DFT results

When a neutral Ge vacancy (site 2 of 4) in Ge2Si5 (Cm) (42-atom cell, Si-rich) is calculated with PET-MAD-S 1.6 (machine-learned potential), the E_form is 3.22 eV.
We ran PBEsol on the neutral barium vacancy (12-fold site) in tetragonal barium rhodium oxide (Ba₃Rh₂O₇) (I4/mmm, #139) (24 atoms per supercell, pure elements as reference) (remark: doubtful) and found that its E_form is 7.09 eV.
We ran mBEEF on the neutral titanium vacancy in hexagonal TiSiO₄ (P6₃mc, #186) (36 atoms per supercell, pure elements as reference) (remark: doubtful: it includes the strain energy of another functional's geometry) and found that its E_form is 17.43 eV.
When the neutral copper vacancy (next to 8 Cu and 4 Ni) in tetragonal Ni-Cu compound NiCu₄ (I4/mmm, #139) (Ni-rich environment, 25 atoms per supercell) is calculated with SevenNet-l3i5 (machine-learned potential), the E_form is 1.20 eV.
We ran HSE06 on a neutral carbon interstitial in hexagonal W₂Cr₂CN₃ (P6̄m2, #187) (32 atoms per supercell, pure elements as reference) (remark: doubtful: it includes the strain energy of another functional's geometry) and found that its E_form is 3.32 eV.
When a neutral copper antisite on the aluminum site (8-fold site) in tetragonal Co-Cu-Al compound Co₃CuAl₄ (P4/mmm, #123) (32 atoms per supercell, pure elements as reference) is calculated with HSE06 (remark: doubtful: it includes the strain energy of another functional's geometry), the E_form is 1.94 eV.
We ran rVV10 on the neutral chlorine vacancy in monoclinic Al₂Te₂ClBr (Cm, #8) (36 atoms per supercell, pure elements as reference) and found that its E_form is 3.45 eV.
When the neutral titanium vacancy in cubic Be-Ti compound BeTi (Pm3̄m, #221) (Be-rich environment, 64 atoms per supercell) is calculated with HSE06 (remark: doubtful: it includes the strain energy of another functional's geometry), the E_form is 2.71 eV.
When the neutral antimony vacancy (site 2 of 4) in monoclinic Al₃PSb₂ (Pm, #6) (48 atoms per supercell, pure elements as reference) is calculated with PBEsol, the E_form is 3.08 eV.
When the neutral titanium vacancy (site 2 of 2) in monoclinic titanium selenide (Ti₂Se₃) (P2₁/m, #11) (Se-rich environment, 30 atoms per supercell) is calculated with mBEEF (remark: doubtful: it includes the strain energy of another functional's geometry), the E_form is -0.87 eV.
We ran r2SCAN on a neutral O interstitial in BaCu2In (R-3m) (32-atom cell, from the pure elements) and found that its E_form is -3.92 eV.
When a neutral gallium antisite on the hafnium site (14-fold site) in hexagonal Hf-Cu-Ga compound Hf₆CuGa₂ (P6̄2m, #189) (27 atoms per supercell, pure elements as reference) is calculated with HSE06 (remark: doubtful: it includes the strain energy of another functional's geometry), the E_form is -0.46 eV.
When a neutral Ru vacancy in VRuCoSi3 (R3m) (24-atom cell, from the pure elements) is calculated with MACE-MPA-0 (machine-learned potential), the E_form is 1.68 eV.
When a neutral Se vacancy (site 8 of 8) in Zr2SnPtSe8 (P3m1) (36-atom cell, from the pure elements) is calculated with PET-OMat-S (machine-learned potential) (remark: doubtful: it includes the strain energy of another functional's geometry), the E_form is 1.57 eV.
When a neutral scandium antisite on the indium site in trigonal Sc-Au-In compound Sc₂Au₃In (P3̄m1, #164) (36 atoms per supercell, pure elements as reference) is calculated with r2SCAN, the E_form is -0.70 eV.
When the neutral tin vacancy in monoclinic Mg-Sn compound Mg₅Sn₂ (C2/c, #15) (Mg-rich environment, 28 atoms per supercell) is calculated with PET-MAD-S 1.6 (machine-learned potential), the E_form is 1.01 eV.
When a neutral Y-on-Al antisite in CaY2AlO (P4/mmm) (30-atom cell, from the pure elements) is calculated with r2SCAN, the E_form is 3.58 eV.
When the neutral nickel vacancy in trigonal lanthanum zirconium nickel germanide (LaZrNi₂Ge₂) (P3̄m1, #164) (24 atoms per supercell, pure elements as reference) is calculated with HSE06 (remark: doubtful: it includes the strain energy of another functional's geometry), the E_form is 1.35 eV.
When the neutral phosphorus vacancy (site 3 of 3) in orthorhombic In₆NP₅ (Pmm2, #25) (24 atoms per supercell, pure elements as reference) is calculated with r2SCAN, the E_form is 2.55 eV.
We ran MS0 on the neutral strontium vacancy (20-fold site) in monoclinic Sr-Ag-Ga compound Sr₃Ag₂Ga₇ (C2/m, #12) (36 atoms per supercell, pure elements as reference) (remark: doubtful: it includes the strain energy of another functional's geometry) and found that its E_form is 2.29 eV.
When neutral interstitial lithium in monoclinic CsAgPSe₃ (P2₁/c, #14) (24 atoms per supercell, pure elements as reference) is calculated with r2SCAN, the E_form is -0.13 eV.
We ran PET-OMat-S (machine-learned potential) on the neutral nitrogen vacancy (next to 6 Ta) in trigonal Ta₅Nb₃C₂N₂ (P3m1, #156) (48 atoms per supercell, pure elements as reference) and found that its E_form is 2.58 eV.
When a neutral niobium antisite on the zirconium site in trigonal zirconium tantalum niobium telluride (Zr₂TaNbTe₈) (P3̄m1, #164) (36 atoms per supercell, pure elements as reference) is calculated with r2SCAN (remark: doubtful: it includes the strain energy of another functional's geometry), the E_form is 1.61 eV.
We ran r²SCAN+SOC on a neutral lanthanum antisite on the magnesium site (next to 4 La, 4 Mg and 6 Zn) in rhombohedral Mg-La-Zn compound Mg₃La₂Zn₃ (R3m, #160) (32 atoms per supercell, pure elements as reference) and found that its E_form is 1.07 eV.